Simulation summary

According to SevenNet-0 (machine-learned potential), Ge3HfTi2O9 (space group P4mm, #99) has a min. optical phonon freq. at Γ (imag. as negative) of -168.1 cm-1.
At the PBE level, AuAl5S8 (space group F-43m) shows a min. optical phonon freq. at Γ (imag. as negative) of 66.75 cm-1 and a signed birefringence (n_ε − n_ω) of 0.000.
At the PET-MAD-S 1.6+D3(BJ) (machine-learned potential) level, an isolated sheet of CdPSe3 shows a min. optical phonon freq. at Γ (imag. as negative) of 16.70 cm-1.
According to SCAN, GaBP2 (space group P3m1, #156) has a min. optical phonon freq. at Γ (imag. as negative) of 116.3 cm-1.
According to vdW-DF, Ta4GeC3 (space group P-43m, #215) (+1.5% uniaxial strain parallel to [001]) has a min. optical phonon freq. at Γ (imag. as negative) of 93.88 cm-1.
At the PET-MAD-S 1.6 (machine-learned potential) level, SnPF (space group P-6m2) shows a min. optical phonon freq. at Γ (imag. as negative) of -120.1 cm-1.
At the PET-MAD-S 1.6 (machine-learned potential) level, ε-indium(III) sulfide shows a min. optical phonon freq. at Γ (imag. as negative) of 63.43 cm-1.
At the PBEsol level, InAuAl2P4 (space group Pmm2, #25) shows a min. optical phonon freq. at Γ (imag. as negative) of 52.82 cm-1.